1. Sn3Ge5 [P-43m, no. 215]: DFT (PBE) electronic density of states near the Fermi level (within about 0.4 eV) 0.088 states/eV per atom
2. Pb2Si4C3Ge3 [Cm, no. 8]: PBEsol+D3(BJ) electronic density of states near the Fermi level (within about 0.4 eV) 0.188 states/eV per atom